First-principles data

1. clean Ru(0001) surface, band of the C-O stretch of O bonded to C and Ru (the lower in wavenumber of 2 such; one mode per cell) at the reacting site before the step W(CO)5* → W(CO)4* + CO* (earlier: W(CO)6 dissociates at its bond to CO), 1.0 nm² cell: rev-vdW-DF2 (remark: not checked against measurements) infrared intensity (per cell, field normal to the surface) 2.4 km/mol
2. a bilayer of SnSSe (S-Sn-Se from the bottom) on SnS2 in AbC BaC stacking, sites lettered from the bottom, anions in capitals, strained to a common lattice: r²SCAN+rVV10 (remark: not checked against measurements) valence band maximum relative to the vacuum above (at Γ) -6.231 eV, share of the valence band maximum on layer 1 from the bottom 0.00 %, share of the valence band maximum on layer 2 from the bottom 100 %, conduction band minimum relative to the vacuum above (at M) -5.034 eV, share of the conduction band minimum on layer 1 from the bottom 41 %, share of the conduction band minimum on layer 2 from the bottom 59 %
3. hydroxylated α-cristobalite SiO2(101) (single silanols, 4.9 OH/nm²), band of the bend of OH bonded to Ge (one mode per cell) at the reacting site before the step Ge-O-H* + HfCl4 → Ge-O-HfCl3* + HCl (earlier: GeCl4 binds at O-H and loses Cl as HCl, then H2O replaces the grafted group's Cl with OH, releasing HCl (three times)), 1.6 nm² cell: rev-vdW-DF2 (remark: not checked against measurements) infrared intensity (per cell, field normal to the surface) 3.0 km/mol
4. an extra Ga atom in amorphous Zn2SiO4, mean over cells' lowest sites: r²SCAN+rVV10 on r²SCAN geometries (remark: not checked against measurements; a learned potential made the glass; a charge between them is left out, as it didn't stay on the guest) transition level above valence band (+3/+1) 1.75 eV
5. TiN(111)/o-Hf0.5Zr0.5O2/TiN(111) capacitor with 5.6 excess O atoms/nm², Ti atom (bonded to 3 N at 2.03 to 2.08 Å, 1 O at 2.37 Å and 1 Si at 2.54 Å; bonded to the added Si; in the electrode's outer plane that the polarization points towards) at Si on Hf's site (2.0 Å into the orthorhombic Hf0.5Zr0.5O2 from the electrode's outer plane that the polarization points towards) in a stack: DFT (r2SCAN) (remark: one small model of the interface; the oxide has a head-to-head domain wall; includes a wider rearrangement of the stack; atoms move off their sites) Bader charge of Ti (ground state) 1.49 e
6. ordered In0.5Al0.5P in P-4m2, tetragonal, Cr_{Al}: r²SCAN with HSE06 band edges (remark: such peaks were too low in GaN; this method missed its lab check on levels) emission peak if radiative (hole capture at charge -1) 0.98 eV
7. intermediate species in the vapor-phase oxidative addition RhCl(PF3) + GeH4 → RhH(GeH3)Cl(PF3), triplet, with both the old and the new bonds: ωB97X-D3(BJ) Ge-H distance (bond that the reaction breaks) 1.62 Å, Ge-H Mayer bond order (bond that the reaction breaks) 0.69, Rh-Ge distance (bond that the reaction forms) 2.47 Å, Rh-Ge Mayer bond order (bond that the reaction forms) 0.54, Rh-H distance (bond that the reaction forms) 1.92 Å, Rh-H Mayer bond order (bond that the reaction forms) 0.30
8. SiH2I2* → SiH2I* + I* on the Ni-terminated (100) surface of δ-Ni2Si (b < a < c setting) with 2.9 CH2CHCH2/nm² preadsorbed, 1.05 nm² cell: rev-vdW-DF2 (remark: this method missed its lab check on clean surfaces' barriers; the barrier may be too high, as the path starts above the reactants' lowest state; the saddle has no imaginary mode on a rigid slab; the layer rearranges into a higher form than its reference, and a lower one may exist; the barrier may be too low, as DFT didn't follow the whole path) energy of the transition state relative to the gas-phase reactant -0.52 eV, energy of the transition state less that on the clean surface, both relative to the gas 1.82 eV
9. 4H-silicon carbide, vanadium atom occupying a Si lattice site paired with a Sc atom occupying a Si lattice site, on the quasi-cubic site of Si and the quasi-cubic site of Si, net spin 0 μB at charge 0 and 1 μB at charge -1, in a metastable form at charge 0: DFT (r2SCAN) mass-weighted displacement ΔQ between the charge states (0/-1) 0.57 amu^½ Å, largest displacement of an atom between the charge states (0/-1) 0.06 Å
10. (01-12) surface of α-AlF3 at its pentacoordinate site, ligand transfer F* + SiBr4 → Br* + SiFBr3, which hands Br to a top Al atom (originally bonded to 5 F), 1.92 nm² cell: HSE06-D3(BJ)//r²SCAN+rVV10 (remark: r2SCAN+rVV10 missed its lab check on barriers) activation barrier (from the adsorbed state) 0.25 eV, transition-state energy (relative to the separated reactants) -0.41 eV, reverse barrier (from the adsorbed state) 0.12 eV
11. Ta2N (ditantalum nitride) in P-31m, trigonal, Br_{i}, under 1 bar of Br2, if no compound forms: r²SCAN+rVV10 on rescaled r²SCAN geometries (remark: not checked against measurements; the lowest interstitial has a host atom off its site, which may take a high barrier to reach; in the undisturbed crystal it would dissolve less, bind to vacancies more strongly and perhaps move faster; the small cell strains the interstitial, raising its energy) log10 of the solubility in Br atoms per host atom (100 °C) -105.9, log10 of the solubility in Br atoms per host atom (400 °C) -60.9, log10 of the solubility in Br atoms per host atom (800 °C) -40.0
12. amorphous In-Ga-Zn oxide (In:Ga:Zn = 5:1:6), O atom (neighbours Zn at 1.98 Å (which has 3 O), In at 2.05 Å (3 O), In at 2.20 Å (6 O), Zn at 2.38 Å (5 O); 2.9 Å from the defect) at an O vacancy holding one H (charge -1; as H on metal; the missing O was bonded to 1 In and 2 Zn; nearest metals Zn at 1.9 Å, Zn at 2.0 Å, In at 2.4 Å, In at 2.7 Å and Zn at 2.8 Å): HSE06 on r²SCAN geometries (remark: such values missed their lab check; a learned potential made the glass; metals trap two of the electrons, and in HSE06 such forms are almost never as stable as charge +1) quadrupole coupling C_Q of ¹⁷O -2.35 MHz, field-gradient asymmetry η 0.75
13. a-In-Ga-O (cation ratio In:Ga = 1:5), O atom (bonded to 1 In and 2 Ga; 3.95 Å from the defect) at interstitial H (charge +1; as a hydroxyl; nearest metals Ga at 2.3 Å, Ga at 2.5 Å, Ga at 2.6 Å, Ga at 3.0 Å and Ga at 3.2 Å): HSE06 on r²SCAN geometries (remark: such values missed their lab check; a learned potential made the glass) quadrupole coupling C_Q of ¹⁷O 4.78 MHz
14. the aqueous oxidation of the Si-Si bond of SiF2-Si on an edge of a ten-atom cage cut from silicon and capped with H, as on a (100) face (a cluster model of silicon) by peracetic acid with HF, 3 further explicit waters, etchant at 1 mol/L, its parts already together, multistep oxidation: PBE0-D3(BJ)/SMD//B3LYP-D4 (remark: this method missed its lab check; the change with temperature is unreliable) log10 of the Eyring rate per bond in s⁻¹ (80 °C, 1 mol/L of preassociated etchant) 3.9
15. Al (aluminum) in Fm-3m, cubic, Mn_Al-N_i pair, 108-site supercell: RPBE on rescaled r²SCAN geometries (remark: not checked against measurements; may not be converged with the k-mesh) binding energy (of the most stable configuration found, positive if they attract) 0.051 eV
16. Er:Hf0.5Zr0.5O2 in the antipolar Pbca phase, 6.25 cation% Er, with compensating V_O on 1.56% of O sites, clamped to the polar phase's (001) plane at -2% biaxial strain, in its own lowest orientation, one quasi-random Hf15Zr15Er2O63 cell: HSE06 on r²SCAN+rVV10 geometries (remark: not checked against measurements; 4f levels left out) highest filled level relative to the polar Pca21 film's (aligned at the anions) -0.15 eV, lowest empty level relative to the polar Pca21 film's (aligned at the anions) 0.01 eV
17. O/InP(110) with 12.2 O atoms nm⁻² adsorbed on the originally clean surface, reaction 1/2 O2(g) → O(surface), 1.47 nm² cell: HSE06//r²SCAN+rVV10 (remark: r2SCAN+rVV10 missed its lab check on metals; a rebuilt layer, which a real surface needn't reach) mean reaction energy (from zero up to this coverage) -2.95 eV, mean reaction energy (from 8.2 per nm² up to this coverage) -2.96 eV
18. Si (silicon), S_{Si}-S_{Si} complex, charge +1, spin 1/2, about D3d symmetry, nucleus: Si with 4 Si at 2.35 to 2.36 Å, 4.47 Å from the atom with the most spin, mean of 6 alike: hybrid DFT (HSE06) (remark: probably depends on the cell's size; sensitive to the k-mesh; rough, as it's sensitive to the k-mesh; the isotropic part lacks core polarization) isotropic ²⁹Si hyperfine coupling a -9.20 MHz, axial ²⁹Si hyperfine coupling b (A∥ = a + 2b) 0.05 MHz
19. amorphous In-Zn oxide (In:Zn = 5:1), O atom (bonded to 2 In and 2 Zn at 2.01 to 2.11 Å), defect-free, quenched sample 6: LAK on r²SCAN geometries (remark: such values missed their lab check; a learned potential made the glass) quadrupole coupling C_Q of ¹⁷O -2.65 MHz
20. SF6 on the fluorinated (111) surface of bixbyite Y2O3 carrying 3.1 bridging F atoms per nm², coverage 0.52 per nm², intact: r²SCAN+rVV10 (remark: not checked against measurements) adsorption energy (negative if bound) -0.50 eV
21. TaN (tantalum mononitride) in P-6m2, hexagonal, Os diffusion via vacancies, on N's site, paired with a vacancy of N: DFT (r2SCAN) (remark: not checked against measurements; activation energies built on it missed their lab check) migration barrier (within the (001) plane) 4.17 eV, upper bound on the migration barrier (in all three dimensions) 4.97 eV, top of the highest hop in which the guest moves (above the lowest guest-vacancy pair) 2.11 eV
22. interstitial oxygen near the interface between amorphous HfO2 and the underlying amorphous Al2O3, 0.9 Å into the amorphous HfO2 from interface 1, bonded to 1 Hf + 1 O at charge +2, bonded to 2 Al + 1 Hf at charge -2, Fermi level at the VBM of amorphous HfO2, against O2 molecules: DFT (r2SCAN) (remark: one site in one model; not converged with the cell's size; its depth differs with its charge; not checked against measurements) formation energy (charge -1) 1.88 eV, formation energy (charge -2) 2.48 eV
23. a-In-Ga-O (cation ratio In:Ga = 1:2), In atom (neighbours O at 2.19, 2.21, 2.22, 2.24, 2.26 and 2.45 Å; nearest metal Ga at 3.10 Å; 7.64 Å from the defect) at an O vacancy holding one H (charge 0; as H on metal; the missing O was bonded to 4 In; nearest metals In at 2.0 Å, In at 2.3 Å, In at 2.4 Å, Ga at 3.4 Å and Ga at 3.6 Å): LAK on r²SCAN geometries (remark: a learned potential made the glass; it may ionize in a larger cell; this form is never the stable one in HSE06) net s spin on the atom (in its PAW sphere) 0.008 electrons, net p spin on the atom (in its PAW sphere) 0.001 electrons, net d spin on the atom (in its PAW sphere) 0.000 electrons
24. polar orthorhombic hafnia in Pca21, orthorhombic, La_{Hf}, charge +2, spin 3/2, about C1 symmetry, nucleus: O with 2 Hf at 2.09 to 2.10 Å, 1 O at 2.26 Å and 1 La at 2.44 Å, 4.39 Å from the atom with the most spin: r²SCAN on HSE06 geometries (remark: a lower, rearranged state exists; the ground state is unsure; the defect's images may have set the spin's place; the electron may be partly the host's own; in a test radical the isotropic part was over 25% off the all-electron value) isotropic ¹⁷O hyperfine coupling a -24.8 MHz, axial ¹⁷O hyperfine coupling b (A∥ = a + 2b) -22.5 MHz
25. the aqueous cleavage of the Si-Si bond of SiF3-SiF3 (a cluster model of silicon) by HF2⁻, 3 further explicit waters, etchant at 1 mol/L, associative path: ωB97M-V/C-PCM//B3LYP-D4 (remark: this method missed its lab check; no saddle was found, so a constrained structure stands in for it) Gibbs energy of the first transition state relative to the separated reactants (Si-F forms, 25 °C) -21.8 kJ/mol
26. wurtzite AlN in P63mc, Ca on Al's site next to Mg on Al's site, charge -1, spin 1/2, about Cs symmetry, nucleus: Al with 4 N at 1.89 Å, 4.15 Å from the atom with the most spin, mean of 2 alike: r²SCAN on HSE06 geometries (remark: the isotropic part lacks core polarization) isotropic ²⁷Al hyperfine coupling a 0.54 MHz, axial ²⁷Al hyperfine coupling b (A∥ = a + 2b) 0.24 MHz
27. Ni at the fcc Rh Σ7 (321)[-111] symmetric tilt GB, one solute atom per 0.81 nm²: DFT-PBEsol (remark: only its sign in r2SCAN was checked against measurements) Rice-Wang change in the work of separation per solute atom (negative if embrittling) (solute at its most stable site on either fracture surface) -0.16 eV
28. MgO (magnesia), Va_{O}-Ga_{Mg} complex, charge 0, spin 1/2, about C4v symmetry, nucleus: Mg with 6 O at 2.03 to 2.12 Å, 4.25 Å from the atom with the most spin, mean of 4 alike: DD-PBE0 on HSE06 geometries quadrupole coupling eQVzz/h of ²⁵Mg -4.17 MHz, net spin on the atom (in its Voronoi cell) 0.004 electrons
29. prereaction complex for gas-phase formation of RhClI2 and HCl from RhCl2I and HI by protonolysis, triplet: PW6B95-D3(BJ)//ωB97X-D3(BJ) (remark: not checked against measurements) enthalpy at 298 K relative to the separated reactants -55.2 kJ/mol
30. a-Ga-Zn-O (cation ratio Ga:Zn = 1:2), O atom (bonded to 2 Ga and 1 Zn; 3.54 Å from the defect) at an O vacancy (charge +2; the missing O was bonded to 4 Zn; nearest metals Zn at 1.9 Å, Zn at 2.1 Å, Zn at 2.4 Å, Zn at 3.0 Å and Zn at 3.3 Å): DFT (r2SCAN) (remark: such values missed their lab check; a learned potential made the glass) quadrupole coupling C_Q of ¹⁷O 4.35 MHz, field-gradient asymmetry η 0.89
31. interstitial H in amorphous InGaZnO4 of low density (5.53 g/cm³), 168-atom sample no. 8: HISS + transition-state theory with r²SCAN prefactors (remark: a learned potential made the glass; the activation energy is too high, to judge by measurements) log10 of the defect's diffusivity in cm²/s (charge +1, at 100 °C) -21.6, log10 of the defect's diffusivity in cm²/s (charge +1, at 200 °C) -17.2
32. single V atom adsorbed on graphene: r²SCAN+rVV10 (remark: this method missed its lab check on metal adatoms) adsorption energy from the free atom (negative if bound) -1.094 eV